We ran DFT-LDA on the point defect v(In)× in a sheet of InSiTe3 (30-atom supercell) (remark: doubtful) and found that its net magnetic moment of the simulation cell (spin only) is 0.000 Bohr magnetons and its largest local magnetic moment (spin contribution) is 0.000 Bohr magnetons. We ran r²SCAN+rVV10 on the point defect Cl(O) (site 1 of 5) in CoC14N2H18O5 (space group Pm) (1 out of 5) and found that its net magnetic moment of the simulation cell (spin only) is 2 Bohr magnetons and its largest local magnetic moment (spin contribution) is 2.479 Bohr magnetons. When a neutral O vacancy (1-fold site) in KPuCO5 (space group P63/mmc) (48-atom cell) is calculated with GGA-PBEsol, the net magnetic moment of the simulation cell (spin only) is 20 Bohr magnetons. We ran r2SCAN meta-GGA on the point defect Hg(Au) in CsAuZnTe2 (cesium gold zinc telluride) (space group Cmme) (12.5% Hg doping) and found that its net magnetic moment of the simulation cell (spin only) is 1 Bohr magnetons and its largest local magnetic moment (spin contribution) is 0.187 Bohr magnetons. When the point defect Ba(i)× in Ba3VO5 (barium vanadium oxide) (space group I4/mcm) (36-atom supercell) is calculated with PBE0, the net magnetic moment of the simulation cell (spin only) is 6 Bohr magnetons and the largest local magnetic moment (spin contribution) is 1.731 Bohr magnetons. We ran TASK on the point defect Ge(Ga) in Ga2Al4AsSb5 (space group Pmm2) (1 out of 8) (remark: doubtful) and found that its net magnetic moment of the simulation cell (spin only) is 0.266 Bohr magnetons and its largest local magnetic moment (spin contribution) is 0.038 Bohr magnetons. When a neutral I vacancy in RbGeBr2I (space group P21/m) (30-atom cell) is calculated with GGA-PBEsol (remark: doubtful: it relaxed to a cell whose proportions differ from the given one's by over 8%), the net magnetic moment of the simulation cell (spin only) is 1 Bohr magnetons and the largest local magnetic moment (spin contribution) is 0.327 Bohr magnetons. We ran TASK on the point defect W(Y) (site 2 of 2) in YInO3 (yttrium indium oxide) (space group P6_3cm) (1 out of 6) (remark: doubtful) and found that its net magnetic moment of the simulation cell (spin only) is 2.438 Bohr magnetons and its largest local magnetic moment (spin contribution) is 1.902 Bohr magnetons. When Ca substituting for Ag in AgNCO (space group P21/m) (1 in 8) is calculated with rVV10, the net magnetic moment of the simulation cell (spin only) is 1 Bohr magnetons and the largest local magnetic moment (spin contribution) is 0.237 Bohr magnetons. When Sb substituting for Te in LaYO2Te (space group I4mm) (1 in 5) is calculated with DFT-LDA (remark: doubtful), the net magnetic moment of the simulation cell (spin only) is 0.001 Bohr magnetons. We ran ωB97X on Ni substituting for Zn (site 2 of 2) in CdZn3O4 (space group Pmm2) (1 in 12) and found that its net magnetic moment of the simulation cell (spin only) is 2 Bohr magnetons and its largest local magnetic moment (spin contribution) is 1.701 Bohr magnetons. When the point defect W(Se) in Rb2SeCl6 (space group Fm-3m) (1 out of 4) is calculated with DFT-LDA, the net magnetic moment of the simulation cell (spin only) is 2 Bohr magnetons and the largest local magnetic moment (spin contribution) is 1.518 Bohr magnetons. When the point defect Sc(Ca) (8-fold site) in Ca3C3Cl2 (space group Cmcm) (1 out of 12) is calculated with r2SCAN meta-GGA, the net magnetic moment of the simulation cell (spin only) is 1 Bohr magnetons and the largest local magnetic moment (spin contribution) is 0.317 Bohr magnetons. We ran r2SCAN meta-GGA on Ni substituting for Rh in La7Rh3 (space group P63mc) (1 in 12) (remark: doubtful) and found that its net magnetic moment of the simulation cell (spin only) is 3.095 Bohr magnetons. We ran mBEEF on P substituting for S (site 1 of 2) in Ga8TeSe5S2 (space group P1) (1 in 4) (remark: doubtful: the moment doesn't fit the electron count, so bands are partly filled on this k-mesh) and found that its net magnetic moment of the simulation cell (spin only) is 0.556 Bohr magnetons and its largest local magnetic moment (spin contribution) is 0.071 Bohr magnetons. When the point defect Co(Zn) in Ba2ZnO3 (barium zinc oxide) (space group C2/c) (1 out of 4) is calculated with WC, the net magnetic moment of the simulation cell (spin only) is 3 Bohr magnetons and the largest local magnetic moment (spin contribution) is 2.371 Bohr magnetons. When the point defect v(Cu)× (site 2 of 2) in ScCu4In3O8 (scandium copper indium oxide) (space group P2/m) (32-atom supercell) is calculated with GGA-PBEsol, the net magnetic moment of the simulation cell (spin only) is 1 Bohr magnetons and the largest local magnetic moment (spin contribution) is 0.125 Bohr magnetons. When a neutral vanadium interstitial in CsInVCl6 (cesium indium vanadium chloride) (space group P312) (27-atom supercell) is calculated with DFT-LDA (remark: not the ground state; doubtful: the moment doesn't fit the electron count, so bands are partly filled on this k-mesh), the net magnetic moment of the simulation cell (spin only) is 8.269 Bohr magnetons and the largest local magnetic moment (spin contribution) is 2.142 Bohr magnetons. We ran EV93 on the point defect H(O) (4-fold site) in RbCrS2O8 (space group P-3) (1 out of 24) and found that its net magnetic moment of the simulation cell (spin only) is 10 Bohr magnetons and its largest local magnetic moment (spin contribution) is 3.128 Bohr magnetons. We ran GGA-PBEsol on the point defect B(Ge) in NaGaGeS4 (space group I-4) (1 out of 4) and found that its net magnetic moment of the simulation cell (spin only) is 1 Bohr magnetons and its largest local magnetic moment (spin contribution) is 0.104 Bohr magnetons. We ran PBEsol+SOC on the point defect Re(Ta) in Ba3SrTa2O9 (barium strontium tantalum oxide) (space group P-3m1) (1 out of 4) and found that its net magnetic moment of the simulation cell (spin only) is 1.901 Bohr magnetons, its largest local magnetic moment (spin contribution) is 1.219 Bohr magnetons and its largest orbital moment magnitude on any atom is 0.246 Bohr magnetons. We ran DFT-LDA on Zn substituting for Co in Mg2CrCo3S8 (space group R-3m) (1 in 6) (remark: not the ground state; doubtful: the moment doesn't fit the electron count, so bands are partly filled on this k-mesh) and found that its net magnetic moment of the simulation cell (spin only) is 5.225 Bohr magnetons and its largest local magnetic moment (spin contribution) is 2.646 Bohr magnetons. When Bi substituting for Te (next to 3 Ba, 2 Ca and 1 Sr) in Ba2SrCaTe4 (space group P2/m) (1 in 16) is calculated with r2SCAN meta-GGA, the net magnetic moment of the simulation cell (spin only) is 1 Bohr magnetons and the largest local magnetic moment (spin contribution) is 0.496 Bohr magnetons. When the point defect v(Br)× in Ba4SbSe2Br (space group I4/mmm) (32-atom supercell) is calculated with r2SCAN meta-GGA, the net magnetic moment of the simulation cell (spin only) is 1.001 Bohr magnetons and the largest local magnetic moment (spin contribution) is 0.014 Bohr magnetons. We ran TASK on a neutral Zn-on-Ti antisite in ZnTiF6 (space group Fm-3m) (32-atom cell) and found that its net magnetic moment of the simulation cell (spin only) is 2 Bohr magnetons and its largest local magnetic moment (spin contribution) is 0.279 Bohr magnetons. We ran r2SCAN meta-GGA on Mg7ReP4N12 (space group P1) (far pair) (remark: doubtful: the cell isn't fully relaxed) and found that its net magnetic moment of the simulation cell (spin only) is 6 Bohr magnetons, its largest local magnetic moment (spin contribution) is 1.540 Bohr magnetons and its pair association energy (negative favors association) is 0.005 eV. We ran HSE06 hybrid DFT on the point defect W(Cu) in CuMoO4-III (1 out of 4) (remark: not the ground state) and found that its net magnetic moment of the simulation cell (spin only) is 1 Bohr magnetons and its largest local magnetic moment (spin contribution) is 0.449 Bohr magnetons. When Si substituting for Li in ferroelectric LiNbO3 (space group R3c) (25% Si) is calculated with MS-B86bl, the net magnetic moment of the simulation cell (spin only) is 3.001 Bohr magnetons and the largest local magnetic moment (spin contribution) is 1.004 Bohr magnetons. We ran GGA-PBEsol on O substituting for F in RbScHgF6 (space group P312) (5.56% O) and found that its net magnetic moment of the simulation cell (spin only) is 1 Bohr magnetons and its largest local magnetic moment (spin contribution) is 0.738 Bohr magnetons. When Cr substituting for V in HfVF6 (space group Fm-3m) (1 in 4) is calculated with r2SCAN meta-GGA, the net magnetic moment of the simulation cell (spin only) is 13 Bohr magnetons and the largest local magnetic moment (spin contribution) is 3.432 Bohr magnetons. We ran r²SCAN+rVV10 on the point defect Ca(Sn) in chalcopyrite CdSnP2 (space group I-42d) (1 out of 10) (remark: doubtful: the moment doesn't fit the electron count, so bands are partly filled on this k-mesh) and found that its net magnetic moment of the simulation cell (spin only) is 1.181 Bohr magnetons and its largest local magnetic moment (spin contribution) is 0.095 Bohr magnetons. When the point defect S(O) (site 2 of 2) in CrO2 (chromium oxide) (space group Pnma) (12.5% S doping) is calculated with HSE06 hybrid DFT (remark: doubtful: the k-mesh, or the interpolation on it, may be too coarse), the net magnetic moment of the simulation cell (spin only) is 8.286 Bohr magnetons.